Simulation summary

crystal, case, theory, remark, result
interstitially incorporated Ag in amorphous Ta50Si20N30, "relaxation started from the biggest holes in the network, averaged over sites", RPBE on r²SCAN geometries, the same calculation in r2SCAN missed its lab check; a learned potential made the glass; the glass settled further at some sites; single hops understate the barrier to diffusion, lowest hopping barrier (single jump) 1.77 eV; saddle-point energy of the lowest-barrier hop relative to bulk Ag 3.02 eV
amorphous In-Ga-Zn oxide (In:Ga:Zn = 2:1:3), "Zn atom (bonded to 4 O; 2.99 Å from the defect) at an O vacancy holding two H (charge +2; as one H on metal and a hydroxyl; the missing O was bonded to 1 In and 3 Zn; nearest metals Zn at 1.7 Å, Zn at 2.2 Å, Zn at 2.2 Å, In at 2.5 Å and Zn at 3.0 Å)", LAK on r²SCAN geometries, "such values missed their lab check; a learned potential made the glass; the sign means little, as η is near 1", C_Q(⁶⁷Zn) -18.1 MHz
a-InGaZnO (In:Ga:Zn = 4:2:3), "Ga atom (bonded to 4 O; 2.92 Å from the defect) at interstitial H (charge -1; as a hydroxyl; nearest metals Ga at 2.4 Å, Zn at 2.5 Å, Ga at 2.8 Å, Ga at 2.9 Å and In at 3.0 Å)", r²SCAN, "not checked against measurements; a learned potential made the glass; it may ionize in a larger cell; metals trap two of the electrons, and in HSE06 such forms are almost never as stable as charge +1; includes a lasting rearrangement of the glass; without the cell's charged background, about 0.2 eV higher per unit of positive charge; with the core hole its sign may differ", "initial-state ΔBE(Ga 1s) vs. the Ga mean in the defect-free film 0.12 eV; ΔEB(Ga 1s, initial state) with respect to the same site in the defect-free cell 0.12 eV"
SiFI3(ads) → SiFI2(ads) + I(ads) on Si-terminated IrSi(011) (axes b < a < c), -, rev-vdW-DF2, "this method missed its lab check; no saddle, as the path falls straight to the products; the top lies below the separated reactants or products", "proposed-path barrier height above the adsorbed initial state -0.06 eV; top of the proposed energy profile, with the gas-phase reactant as the zero of energy -0.88 eV"
gas-phase reaction SiMe3(acac) → SiMe2(acac) + Me, acac: acetylacetonato, a collision-limit estimate on r²SCAN-D4//PBE0-D3(BJ), not checked against measurements, upper bound on log10(k∞/s⁻¹) at 200 °C 0.6; upper bound on log10(k∞/s⁻¹) at 300 °C 3.6; upper bound on log10(k∞/s⁻¹) at 400 °C 5.7
Cl on O's site in amorphous In-Ga oxide (In:Ga = 2:1), "at an O site originally bonded to Ga at 1.85 Å, In at 2.17 Å, In at 2.18 Å, Ga at 2.23 Å", HISS, a learned potential made the glass; not checked against measurements; one site in one model, trap depth Ec − Et (+1/−1) -0.64 eV
"Ru(0001), with a full layer of H in fcc hollows", "C atom (in C6H19N2Si, which has no bond to the surface; bonded to 3 H and Si; C-Si 1.84 Å) of reacted SiMe2(NMe2)2 (turned into C6H19N2Si (with H from the slab, with no bond to the surface)), coverage 0.99 per nm²", RPBE ΔSCF on r²SCAN+rVV10 geometries, "its lab check passed, but had no case like this; other products may be lower; the hole is probably overscreened in this small cell; a charge-transfer final state, so the main line may lie higher", C 1s XPS peak position on a Fermi-referenced binding-energy scale calibrated with one measured line 285.60 eV
"Ti-substituted Pca2₁ HfO2, 12.5% of cation sites", "(111) thin film under 0% epitaxial strain, equal biaxial, one Hf28Ti4O64 SQS supercell, single-domain, Cartesian 1 along the longest lattice vector of the polar cell, 3 along +P with fluorite as the zero of polarization", r²SCAN, not checked against measurements, stress-form piezoelectric constant (e33) -2.15 C/m2; stress-form piezoelectric constant (e31) -4.05 C/m2; stress-form piezoelectric constant (e32) -2.50 C/m2; stress-form piezoelectric constant (e15) -0.64 C/m2; stress-form piezoelectric constant (e24) 0.57 C/m2